DFT results

4H-SiC (P63mc), F on C's site next to interstitial O, in its lowest form at each charge by HSE06 (remark: not checked against measurements) => P_min (q = +1, E_F at VBM), lowest principal value of the elastic dipole tensor P_ij (P > 0 for expansion) 6.5 eV, middle of the three eigenvalues of the elastic dipole P, charge state q = +1, Fermi level pinned at the VBM, P > 0 for expansion 10.0 eV, maximum principal elastic dipole, charge +1, E_F − E_VBM = 0 (positive for expansion) 25.0 eV
an antiparallel bilayer of MoSi2N4 in AbBcBbA BaAcAaB stacking, sites lettered from the bottom, anions in capitals by LDA (remark: not checked against measurements) => VBM energy with the top-side vacuum level set to zero -5.502 eV, CBM vs. vacuum (top surface) -3.813 eV
gaseous Ir(C2H4)⁻, singlet, anion of: (ethylene)iridium by ωB97X-D3(BJ) (remark: a ground state's spin is unsure) => Ir–C distance (center to ligand) 2.017 Å
free-standing HfO2 slab (parent phase: monoclinic P21/c, orientation: (-111), cation layers: 5), H2O coverage of 2 per 44 Å² on each side by r2SCAN+rVV10 (remark: the same calculation in HSE06 missed its lab check; sensitive to the arrangement of H; the k-mesh can miss a band edge) => depth of the bulk valence band maximum below the average of the two surface vacuum levels 6.54 eV
tetragonal P42/nmc HfO2 with Ge substituting 18.8% of the cations, zero pressure, one Hf26Ge6O64 SQS by LDA (remark: not checked against measurements; the tetragonal cell is distorted, and is tetragonal only on average) => smallest pseudocubic lattice constant 4.943 Å, intermediate-length cell edge in the pseudocubic setting 4.976 Å, longest pseudocubic axis 5.170 Å
gas-phase dissociative electron attachment e⁻ + MoO2Et → MoO2⁻ + C2H5 by r2SCAN-D4//ωB97X-D3(BJ) (remark: not checked against measurements) => thermodynamic threshold (T = 0 K) 1.03 eV
Si-C bond breaking by F⁻ in the water-solvated SiF3-CH3 cluster model of a low-dielectric-constant organosilicate, 1 further explicit water, etchant at 1 mol/L, associative path by ωB97M-V/C-PCM//B3LYP-D4 (remark: this method missed its lab check; no saddle was found, so a constrained structure stands in for it; in ωB97M-V/SMD it lies below a neighboring minimum, so is no barrier from that side; with so few waters the separated reactants lie too high, so the etchant seems too reactive) => ΔG of TS1 for Si-F bond formation at 25 °C with respect to the separate reactants 29.7 kJ mol⁻¹
a-InGaZnO4 (low density, 5.53 g/cc), O atom (bonded to 3 In and 1 Zn; to 3 In without the defect; 3.01 Å from the defect) at interstitial H (charge -1; as H on metal; nearest metals Zn at 1.7 Å, In at 1.9 Å, Ga at 3.1 Å, Ga at 3.4 Å and Zn at 3.4 Å) by r2SCAN (remark: such values missed their lab check; a learned potential made the glass; usually not the lowest form at this charge; the sign means little, as η is near 1) => ¹⁷O C_Q 1.17 MHz, η (EFG) 0.91
Ru2Al3 (I4/mmm), N hopping between interstitial positions, fast-diffusion direction, parallel to the (001) plane by r2SCAN + harmonic transition-state theory (remark: not checked against measurements; reaching this path from the most stable site may cost more) => log10 diffusivity (m²/s, T = 100 °C) -24.8, log10 diffusivity (m²/s, T = 400 °C) -16.5, log10 diffusivity (m²/s, T = 800 °C) -12.7, apparent activation energy of the diffusion coefficient at 400 °C 1.38 eV, common logarithm of the diffusion frequency factor D₀ in m²/s at 400 °C -6.2
monoclinic Ga2O3, Si-for-Ga substitution (SiGa), charge +1, at a 4-fold site of Ga, Cs symmetry, local vibrational mode: the highest of 4, mainly a stretch of O-Si by r2SCAN (remark: its lab check passed, but had no case like this) => change in harmonic wavenumber when the defect's silicon-28 atom is replaced by silicon-30 -10.7 cm-1, change in harmonic vibrational frequency on ¹⁸O labelling of one ¹⁶O lying 1.65 Å from the Si of the defect -18.0 cm-1
clean tungsten (110) surface, reaction [S]* + Ru(tmm)(CO)3 → [S]Ru(tmm)(CO)2* + CO (Ru(tmm)(CO)3 = tricarbonyl(trimethylenemethane)ruthenium) at a full inhibitor layer of butanethiol (bound by BuSH → C4H9* + S* + ½ H2; 2.7 per nm²), less one molecule per cell,, cell footprint 1.48 nm² by r2SCAN+rVV10 (remark: not checked against measurements; a lower path may exist; the top may be a constrained point on the way into the layer) => apparent barrier (transition state vs. separated reactants) -0.57 eV
rupture of the Si–O linkage of SiF3-OSiH3 (a molecular model of SiO2) on attack by HF together with H3PO4 in water, 3 additional explicit water molecules, 1 M preassociated etchant, associative pathway by PBE0-D3(BJ)/SMD//B3LYP-D4 (remark: this method missed its lab check) => reactant-complex free energy at 25 °C, referenced to the free reactants 37.5 kJ mol⁻¹, G_rel of the Si–F bond-forming, H-transfer transition state TS1 (25 °C, zero at separated reactants) 37.5 kJ mol⁻¹, G_rel of the 1st intermediate (adduct, T = 25 °C, referenced to separated reactants) 6.2 kJ mol⁻¹, ΔG(separated reactants → transition state 2) for forming the Si–O bond at 25 °C 40.2 kJ mol⁻¹, Gibbs free energy of the second intermediate (adduct) relative to the separated reactants at 25 °C 23.1 kJ mol⁻¹, Gibbs energy of the third reaction intermediate (adduct) minus the summed Gibbs energies of the individual reactants at 25 °C 12.1 kJ mol⁻¹